## Hf2Sn (I4/mmm)
PBEsol results
volume: 21 Å³/atom

## ZrTiPt2Si4 (Amm2), (1+1) SL
r²SCAN+SOC results
volume: 16 Å³/atom

## Ba2MoWO8 (P2/c), (2+2) SL
PBEsol results
volume: 17 Å³/atom

## Ag2B (P63/mmc)
PET-OMat-S (machine-learned potential) results
volume: 14 Å³/atom